Calculated properties

r2SCAN+rVV10 shifted to the HSE06 gap run on Cs3Ge2Br3Cl4 (Imm2, no. 44) finished: long-wavelength limit of the optical refractive index n_∞ = 2.12, high-frequency dielectric constant = 4.50, real part of the complex refractive index at 589 nm = 2.32, zero-frequency electronic birefringence Δn(0) = 0.429, Δn(589 nm) = 0.584, photon energy hν at the 1 per micron onset of direct absorption = 1.76 eV